Calculated properties

| Crystal | Space group | Theory | Result |
|---|---|---|---|
| C13H13OP | #7 | r²SCAN+rVV10 shifted to the HSE06 gap | RI (λ = 589 nm, ⊥ ab plane) 1.64; n (E ∥ b, λ = 589 nm) 1.86; a-axis refractive index at 589 nm 1.98 |
| Mg2Ag7Sn2Bi | #65 | DFT-r2SCAN | silver 4d density of states at the Fermi energy per eV per silver atom 0.047; tin 5s density of states at the Fermi energy per eV per tin atom 0.050; tin 5p density of states at the Fermi energy per eV per tin atom 0.81; bismuth 6s density of states at the Fermi energy per eV per bismuth atom 0.042; bismuth 6p density of states at the Fermi energy per eV per bismuth atom 0.55 |